Pd3VTi4 (space group P4/mmm, No. 123), neutral vacancy on the palladium sublattice (v(Pd)) (site 2 of 2), pure-element reservoirs, 32-atom supercell | PBEsol | formation energy 2.60 eV
GaIn6Ca (space group P4/mmm, No. 123), neutral vacancy on the gallium sublattice (V(Ga)), pure-element reservoirs, 32-atom supercell | r²SCAN | formation energy 0.03 eV
GaAlAsSb (space group P-4m2), neutral As-on-Ga antisite, 32-atom cell, from the pure elements | BEEF-vdW (remark: doubtful: it includes the strain energy of another functional's geometry) | formation energy 1.67 eV
Ti3Zr4N7 (space group P-1, No. 2), neutral antisite titanium on the zirconium sublattice (Ti(Zr)) (site 1 of 2), pure-element reservoirs, 28-atom supercell | PBEsol | formation energy 0.18 eV
Mg2Zn3S4Te (space group Cm), neutral Cu interstitial, 30-atom cell, from the pure elements | HSE06 (remark: doubtful: it includes the strain energy of another functional's geometry) | formation energy 1.85 eV
Y2IrPd3Ga4 (space group P-4m2), neutral Ga vacancy (site 3 of 3), 30-atom cell, from the pure elements | r²SCAN+SOC (remark: doubtful: it includes the strain energy of another functional's geometry) | formation energy 2.00 eV
Nb2Zr4HfN7 (space group Cm, No. 8), neutral vacancy on the zirconium sublattice (V(Zr)) (site 4 of 4), pure-element reservoirs, 42-atom supercell | PET-OMAD-S (machine-learned potential) | formation energy 3.09 eV
Ga3Sc7N2 (space group Cmmm, No. 65), neutral vacancy on the nitrogen sublattice (V(N)), pure-element reservoirs, 24-atom supercell | SevenNet-0 (machine-learned potential) (remark: doubtful: it relaxed to a cell whose proportions differ from the given one's by over 8%) | formation energy 4.91 eV
ZnSc2Mg (space group P4/mmm, No. 123), neutral antisite scandium on the zinc sublattice (Sc(Zn)), pure-element reservoirs, 32-atom supercell | GAM (remark: doubtful: it includes the strain energy of another functional's geometry) | formation energy 1.33 eV
TiTe (space group I41md, No. 109), neutral native tellurium interstitial (Te(i)), tellurium-rich, 36 atoms/cell | HSE06 (remark: doubtful: it includes the strain energy of another functional's geometry) | formation energy 4.95 eV
Mn7YO12 (space group Im-3, No. 204), neutral vacancy on the oxygen sublattice (V(O)), pure-element reservoirs, 40-atom supercell | PBEsol (remark: not the ground state) | formation energy 3.99 eV
In3Al2AsSb4 (space group C2), neutral Al interstitial, 30-atom cell, from the pure elements | r²SCAN+SOC (remark: doubtful: it includes the strain energy of another functional's geometry) | formation energy 2.68 eV